Crystal, Space group, Theory, Remark, Result
D022 Al3V, -, r2SCAN+rVV10//rev-vdW-DF2, -, "ΔHf(298 K), harmonic approximation -0.331 eV/atom"
PtI3, #15, rev-vdW-DF2, not checked against measurements, "ΔfH at T = 298 K, harmonic, referenced to Pt(s) + I2(g) at p(I2) = 1 bar -0.417 eV/atom"
Al3Pt2, #164, optB88-vdW//rev-vdW-DF2, -, "ΔHf(298 K), harmonic approximation -1.024 eV/atom"
B2 AlNi, #221, RPBE//rev-vdW-DF2, -, "ΔHf(298 K), harmonic approximation -0.634 eV/atom"